orthorhombic GaAlO$_{3}$ (No. 62), in the unit cell of ScAlO$_{3}$; HSE06; strong-absorption onset (α = 10 μm⁻¹): 4.924 eV; 589 nm reflectivity: 10.03 %; RI at 589 nm: 1.927; 589 nm extinction coefficient: 0.000; RI at 193 nm: 2.112; 193 nm extinction coefficient: 0.365
cubic CdSe (cadmium selenide) (No. 217), in the unit cell of HgSe; HSE06; strong-absorption onset (α = 10 μm⁻¹): 2.864 eV; 589 nm reflectivity: 18.87 %; RI at 589 nm: 2.503; 589 nm extinction coefficient: 0.262; RI at 193 nm: 1.531; 193 nm extinction coefficient: 1.550 [measured: unstrained CdSe (P63mc): refractive index 2.5 (300 K)]
cubic BaSrAgP (No. 216); HLE17; strong-absorption onset (α = 10 μm⁻¹): 0.956 eV; 589 nm reflectivity: 27.88 %; RI at 589 nm: 2.628; 589 nm extinction coefficient: 1.189; RI at 193 nm: 0.980; 193 nm extinction coefficient: 1.291
cubic P (phosphorus) (No. 205); r2SCAN+rVV10; strong-absorption onset (α = 10 μm⁻¹): 2.561 eV; 589 nm reflectivity: 23.54 %; RI at 589 nm: 2.875; 589 nm extinction coefficient: 0.155; RI at 193 nm: 1.824; 193 nm extinction coefficient: 0.000 [measured: P (yellow, I-43m): refractive index 2.1168]
BaNb2O6 (Pmma); PBEsol; strong-absorption onset (α = 10 μm⁻¹): 2.902 eV; 589 nm reflectivity: 21.03 %; RI at 589 nm: 2.694; 589 nm extinction coefficient: 0.000; RI at 193 nm: 1.735; 193 nm extinction coefficient: 0.831
tetragonal K$_{2}$CdGeSe$_{4}$ (No. 82); TPSSh; strong-absorption onset (α = 10 μm⁻¹): 3.139 eV; 589 nm reflectivity: 17.42 %; RI at 589 nm: 2.433; 589 nm extinction coefficient: 0.000; RI at 193 nm: 2.045; 193 nm extinction coefficient: 1.631
monoclinic CdI$_{3}$ (No. 5), +1.6% (100) biaxial strain; HSE06; strong-absorption onset (α = 10 μm⁻¹): 3.123 eV; 589 nm reflectivity: 15.36 %; RI at 589 nm: 2.289; 589 nm extinction coefficient: 0.000; RI at 193 nm: 1.882; 193 nm extinction coefficient: 0.578
cubic TiRuFeGe (No. 216); HSE06; strong-absorption onset (α = 10 μm⁻¹): 1.964 eV; 589 nm reflectivity: 47.67 %; RI at 589 nm: 5.408; 589 nm extinction coefficient: 0.528; RI at 193 nm: 1.581; 193 nm extinction coefficient: 3.127
trigonal Sr$_{3}$PbHf$_{2}$O$_{9}$ (No. 164); HSEsol; strong-absorption onset (α = 10 μm⁻¹): 5.238 eV; 589 nm reflectivity: 10.99 %; RI at 589 nm: 1.992; 589 nm extinction coefficient: 0.000; RI at 193 nm: 2.292; 193 nm extinction coefficient: 0.188
monoclinic Zr$_{2}$SOH$_{2}$Br$_{2}$ (No. 6); HSE06+D3; strong-absorption onset (α = 10 μm⁻¹): 3.691 eV; 589 nm reflectivity: 18.07 %; RI at 589 nm: 2.479; 589 nm extinction coefficient: 0.000; RI at 193 nm: 2.590; 193 nm extinction coefficient: 1.532
orthorhombic Xe (xenon) (No. 69); r2SCAN+D3(BJ); strong-absorption onset (α = 10 μm⁻¹): 7.625 eV; 589 nm reflectivity: 4.043 %; RI at 589 nm: 1.503; 589 nm extinction coefficient: 0.000; RI at 193 nm: 1.733; 193 nm extinction coefficient: 0.000 [measured: Xe (solid, Fm-3m): refractive index 1.443 (at 546.1 nm, solid at the triple point)]
Ag2Bi2ZrO4Se2 (I4/mmm); r2SCAN; strong-absorption onset (α = 10 μm⁻¹): 1.818 eV; 589 nm reflectivity: 33.38 %; RI at 589 nm: 3.479; RI at 193 nm: 1.893; 193 nm extinction coefficient: 1.888
hexagonal HgSnSeTe (No. 186); LDA; strong-absorption onset (α = 10 μm⁻¹): 1.341 eV; 589 nm reflectivity: 39.22 %; RI at 589 nm: 3.823; 589 nm extinction coefficient: 1.378; RI at 193 nm: 1.213; 193 nm extinction coefficient: 1.899
rhombohedral NaBrF$_{2}$ (No. 166), -3.6% (0001) biaxial strain; HSE06; strong-absorption onset (α = 10 μm⁻¹): 6.688 eV; 589 nm reflectivity: 4.978 %; RI at 589 nm: 1.574; 589 nm extinction coefficient: 0.000
monoclinic Cs$_{4}$BiAsO$_{5}$ (No. 8); mBJ; strong-absorption onset (α = 10 μm⁻¹): 3.684 eV; 589 nm reflectivity: 8.173 %; RI at 589 nm: 1.801; 589 nm extinction coefficient: 0.000; RI at 193 nm: 1.895; 193 nm extinction coefficient: 0.481
tetragonal LuScCu$_{2}$O$_{2}$Se$_{2}$ (No. 99), under uniaxial strain of -4.5% in the [110] direction, other dimensions fixed; PBEsol; strong-absorption onset (α = 10 μm⁻¹): 2.240 eV; 589 nm reflectivity: 34.06 %; RI at 589 nm: 3.788; 589 nm extinction coefficient: 0.225; RI at 193 nm: 2.401; 193 nm extinction coefficient: 2.261
epsilon-bismuth(III) oxide, under uniaxial strain of +2% in the [100] direction, other dimensions fixed; GW (G0W0@r2SCAN); strong-absorption onset (α = 10 μm⁻¹): 4.133 eV; 589 nm reflectivity: 15.52 %; RI at 589 nm: 2.300; 589 nm extinction coefficient: 0.000; RI at 193 nm: 2.447; 193 nm extinction coefficient: 1.531 [measured: unstrained Bi2O3 (P21/c): refractive index 2.45 (at 589 nm)]
chalcopyrite copper gallium diselenide (No. 122); MVS; strong-absorption onset (α = 10 μm⁻¹): 2.412 eV; 589 nm reflectivity: 25.83 %; RI at 589 nm: 3.055; 589 nm extinction coefficient: 0.184; RI at 193 nm: 2.599; 193 nm extinction coefficient: 1.865 [measured: refractive index 2.97 (single crystal, at 810 nm, at 1.53 eV)]
orthorhombic ZrSeTe (No. 24), uniaxial strain ∥ [010]: +0.5%; HSE06; strong-absorption onset (α = 10 μm⁻¹): 2.341 eV; 589 nm reflectivity: 26.09 %; RI at 589 nm: 3.085; 589 nm extinction coefficient: 0.101; RI at 193 nm: 1.434; 193 nm extinction coefficient: 1.294
Rb2Al2As2O (C2/m); revM11; strong-absorption onset (α = 10 μm⁻¹): 7.434 eV; 589 nm reflectivity: 9.876 %; RI at 589 nm: 1.917; 589 nm extinction coefficient: 0.000; RI at 193 nm: 2.312; 193 nm extinction coefficient: 0.000
HfGeO4 (Cmmm); PBEsol; strong-absorption onset (α = 10 μm⁻¹): 4.854 eV; 589 nm reflectivity: 14.90 %; RI at 589 nm: 2.257; 589 nm extinction coefficient: 0.020; 193 nm extinction coefficient: 1.409; softest optical mode frequency at q = 0 (negative if unstable): 132.0 1/cm
Mg2SnSiAs4 (I-4), -2% biaxial strain in the (100) plane; PBEsol; strong-absorption onset (α = 10 μm⁻¹): 1.822 eV; 589 nm reflectivity: 41.56 %; RI at 589 nm: 4.312; 589 nm extinction coefficient: 1.139; RI at 193 nm: 1.248; 193 nm extinction coefficient: 2.429
orthorhombic SnGe$_{3}$Se$_{3}$Te (No. 38), +1% (100) biaxial strain; mBJ; strong-absorption onset (α = 10 μm⁻¹): 1.050 eV; 589 nm reflectivity: 63.85 %; RI at 589 nm: 5.086; 589 nm extinction coefficient: 4.387; RI at 193 nm: 1.194; 193 nm extinction coefficient: 1.971
orthorhombic Pb$_{3}$S$_{4}$ (No. 55); B3PW91; strong-absorption onset (α = 10 μm⁻¹): 2.122 eV; 589 nm reflectivity: 34.39 %; RI at 589 nm: 3.781; 589 nm extinction coefficient: 0.440; RI at 193 nm: 1.279; 193 nm extinction coefficient: 2.274
monoclinic As$_{2}$SSe$_{2}$ (No. 12), under 0.5 GPa; rMS-RPBEl (remark: doubtful); strong-absorption onset (α = 10 μm⁻¹): 1.197 eV
monoclinic AgAuCl$_{4}$ (silver tetrachloroaurate) (No. 12); rev-vdW-DF2; strong-absorption onset (α = 10 μm⁻¹): 0.857 eV; 589 nm reflectivity: 22.09 %; RI at 589 nm: 2.742; 589 nm extinction coefficient: 0.273; RI at 193 nm: 2.501; 193 nm extinction coefficient: 1.108
orthorhombic PbBF$_{5}$ (No. 31), in the unit cell of BaBF$_{5}$; PBEsol; strong-absorption onset (α = 10 μm⁻¹): 5.447 eV; 589 nm reflectivity: 6.719 %; RI at 589 nm: 1.700; 589 nm extinction coefficient: 0.000; RI at 193 nm: 1.955; 193 nm extinction coefficient: 0.594
cubic PO$_{2}$ (No. 204); r2SCAN+D3(BJ); strong-absorption onset (α = 10 μm⁻¹): 4.568 eV; 589 nm reflectivity: 9.884 %; RI at 589 nm: 1.917; 589 nm extinction coefficient: 0.000; RI at 193 nm: 1.429; 193 nm extinction coefficient: 0.595
monoclinic Ba$_{2}$SnO$_{2}$S$_{2}$ (No. 11); r2SCAN; strong-absorption onset (α = 10 μm⁻¹): 3.730 eV; 589 nm reflectivity: 14.82 %; RI at 589 nm: 2.252; 589 nm extinction coefficient: 0.000; RI at 193 nm: 2.226; 193 nm extinction coefficient: 1.469
orthorhombic Na$_{2}$CdBr$_{4}$ (No. 65), uniaxial strain ∥ [001]: -1.5%; PBEsol; strong-absorption onset (α = 10 μm⁻¹): 4.181 eV; 589 nm reflectivity: 10.90 %; RI at 589 nm: 1.986; 589 nm extinction coefficient: 0.000; RI at 193 nm: 2.376; 193 nm extinction coefficient: 1.290
rhombohedral GeCl$_{3}$ (No. 148); mBEEF; strong-absorption onset (α = 10 μm⁻¹): 4.106 eV; 589 nm reflectivity: 7.517 %; RI at 589 nm: 1.756; 589 nm extinction coefficient: 0.000; RI at 193 nm: 1.964; 193 nm extinction coefficient: 0.341
monoclinic MgCdAgInS$_{4}$ (No. 8), +1.8% [001]/[010] shear strain; HSE06; strong-absorption onset (α = 10 μm⁻¹): 3.856 eV; 589 nm reflectivity: 17.01 %; RI at 589 nm: 2.394; 589 nm extinction coefficient: 0.134; RI at 193 nm: 2.496; 193 nm extinction coefficient: 1.371